BH2 on B-precovered Mo(110) (23.2 B/nm²), lateral cell area: 1.12 nm²
functional: rev-vdW-DF2
remark: an adsorbed state may be short-lived
shortest bond from adsorbate B to surface B: 1.69 Å
d_max(B-H) within the adsorbate: 1.21 Å